Calculated properties

a single Cu adatom at an A step (with a square microfacet) of fcc Co(111)
functional: RPBE
energy at the lower step edge relative to the terrace: -0.500 eV

Cu in Fm$\bar{3}$m, #225, cleavage along the (311) plane, bulk interplanar distance at the cut d = 1.08 Å
functional: r²SCAN
traction at a rigid opening displacement of 1.4 Å: 14.3 GPa
traction at a rigid opening displacement of 1.9 Å: 8.60 GPa
traction at a rigid opening displacement of 2.6 Å: 3.98 GPa
traction at a rigid opening displacement of 3.6 Å: 1.17 GPa

gaseous WPhCl5, name: pentachloro(phenyl)tungsten
functional: binary-encounter-Bethe (BEB) theory on Hartree-Fock orbitals with an ωB97M-V threshold
remark: not checked against measurements; Hartree-Fock's electronic state may differ from DFT's
σ$_{ion}$ (total, electron impact, 10 eV): 0.321 Å²
σ$_{ion}$ (total, electron impact, 12 eV): 1.08 Å²
σ$_{ion}$ (total, electron impact, 15 eV): 3.92 Å²
σ$_{ion}$ (total, electron impact, 20 eV): 10.8 Å²
σ$_{ion}$ (total, electron impact, 30 eV): 20.7 Å²
σ$_{ion}$ (total, electron impact, 50 eV): 29.1 Å²

Br in place of one Mo atom in the top plane of the stepped Mo(321) surface, Br relaxes off the site
functional: r2SCAN+rVV10 on rescaled rev-vdW-DF2 geometries
remark: the same calculation in rev-vdW-DF2 missed its lab check on pure metals
incorporation energy of Br in place of Mo (Br supplied by gaseous HBr minus ½ H$_2$, displaced atom going to crystalline Mo): -2.43 eV
energy change on moving the impurity to this site from an equivalent site 4.0 Å below the surface: -6.44 eV

O vacancy decorated with two H atoms in amorphous InGaZnO$_4$ quenched at 270 K/ps, mean value over the sites
functional: r²SCAN
remark: a learned potential made the glass; not checked against measurements
easiest single-hop barrier for hydrogen migration among the metal cations, charge state 0: 0.90 eV
smallest single-jump barrier from two H on metal atoms to one on a metal and one in an OH group in the 0 charge state: 1.27 eV

MoI$_4$ in Cmc2$_1$, #36
functional: RPBE//rev-vdW-DF2
remark: not checked against measurements; open d shells are described poorly without a U
enthalpy of formation at 298 K from solid Mo and I2 gas at 1 bar (harmonic approximation): -0.106 eV/atom

a Si dangling bond (backed by three N) near the interface of Si3N4 on the polar faces of Al0.25Ga0.75N, 1.0 Å into the amorphous Si3N4 from interface 2, the N face, (000-1), of Al0.25Ga0.75N against Si3N4, total charge 0, reaction: Si• + H2 → Si-H + H
functional: LC-ωPBE
remark: one path at one site in one model; the products have a lower arrangement; not checked against measurements
energy of the transition state relative to the final state: 0.21 eV
reaction energy, ΔE: 0.39 eV

(0001)-oriented alpha-quartz SiO$_2$ substrate with 9.7 geminal surface hydroxyls per nm², ordered monolayer of the silanetriol C11H26O4Si (O-H* + R-Si(OH)3 → O-Si(OH)2R* + H2O, R = 11-hydroxyundecyl), packing density 3.25 molecules/nm², 2 per supercell
functional: rev-vdW-DF2
remark: this kind of calculation missed its lab check; the silanes aren't cross-linked; includes a rearrangement of the surface
monolayer thickness (top atom of the uncoated surface to top atom of the molecules, excluding H): 11.2 angstrom

polar orthorhombic (Pca21) Hf0.5Zr0.5O2 with Y on 12.5% of the cation sites and Nb on 12.5% of the cation sites, stress-free, one quasi-random Hf12Zr12Y4Nb4O64 cell, single domain, axis 1 the long one and 3 along the polarization as counted from fluorite
functional: r2SCAN+rVV10
remark: not checked against measurements
piezoelectric stress constant e33: -1.81 C m⁻²
piezoelectric stress constant e31: -2.17 C m⁻²
piezoelectric stress constant e32: -1.93 C m⁻²
piezoelectric stress constant e15: -0.32 C m⁻²
piezoelectric stress constant e24: 0.78 C m⁻²

gas-phase ion-pair formation e⁻ + BF3(NCMe) → BF2(NCMe)⁺ + F⁻ + e⁻, NCMe: acetonitrile
functional: PBE0-D3(BJ)//ωB97X-D3(BJ)
remark: not checked against measurements
thermodynamic threshold energy at 0 K: 8.91 eV

indium gallium oxide (amorphous, 2 In per 1 Ga), O atom (bonded to 2 In and 2 Ga; 3.14 Å from the defect) at an O vacancy (charge 0; the missing O was bonded to 2 In and 1 Ga; nearest metals In at 1.5 Å, In at 1.8 Å, Ga at 1.9 Å, Ga at 3.5 Å and In at 3.6 Å)
functional: LAK on r2SCAN geometries
remark: such values missed their lab check; a learned potential made the glass; the sign means little, as η is near 1
NQCC C_Q for ¹⁷O: 2.85 MHz

gaseous Sc(SiH3)Cl2
functional: ωB97X-D3(BJ)
μ: 0.46 D

wurtzite AlN in P63mc, Ge on N's site, net spin 3 μB at charge +2 and 2 μB at charge +1
functional: HISS
remark: such barriers missed their lab check, and real ones can be far lower
classical barrier to hole trapping by the defect in charge state +1, from configuration-coordinate curves: 0.72 eV
Marcus activation energy for hole capture by the defect in charge state +1: 0.58 eV

monoclinic ZrO2 in P21/c, C on O's site next to interstitial H, charge +1, on the O site with 3 Zr at 2.05 to 2.16 Å
functional: r²SCAN
remark: such values missed their lab check
ΔE$_B$(O 1s) w.r.t. perfect bulk (initial-state approx., 1 atom, 3.0 Å from defect center): 0.19 eV
ΔE$_B$(O 1s) w.r.t. perfect bulk (initial-state approx., 1 atom, 3.1 Å from defect center): 0.17 eV
ΔE$_B$(O 1s) w.r.t. perfect bulk (initial-state approx., 1 atom, 3.6 Å from defect center): 0.21 eV
ΔE$_B$(O 1s) w.r.t. perfect bulk (initial-state approx., 1 atom, 4.2 Å from defect center): 0.31 eV
ΔE$_B$(O 1s) w.r.t. perfect bulk (initial-state approx., 1 atom, 4.6 Å from defect center): 0.35 eV
ΔE$_B$(O 1s) w.r.t. perfect bulk (initial-state approx., 1 atom, 4.8 Å from defect center): 0.30 eV

reaction cyclo[C(CH2CH3)CH2CH2CHCH]* → EtCpH* + H* on Si-terminated NiSi2(111), EtCpH: 1-ethylcyclopentadiene
functional: r2SCAN+rVV10//rev-vdW-DF2
remark: not checked against measurements
energy of reaction with all species adsorbed separately: 0.18 eV

OH-terminated amorphous TiO$_2$ (4.1 OH nm⁻²), reaction HfI4 → HfI3* + I*, surface cell area 1.46 nm², p = 10 Pa
functional: transition-state theory on rev-vdW-DF2//r2SCAN+rVV10
remark: this method missed its lab check on sticking probabilities; one patch of a glass that a learned potential made; with estimated vibrations
base-10 logarithm of the unimolecular rate constant from the adsorbed state in s⁻¹ at 250 °C: 5.3